* diamond cubic Si (space group Fd-3m), Hf on Si's site, charge 0: r²SCAN (remark: such values missed their lab check; one k-point can split like atoms by about 0.3 eV; the frozen core may make Si's shifts 10 to 20% too large) initial-state Si 2p BE shift vs. the perfect crystal (avg. of 4 atoms, 2.6 Å from defect center) -0.69 eV, initial-state Si 2p BE shift vs. the perfect crystal (avg. of 11 atoms, 3.9 Å from defect center) 0.05 eV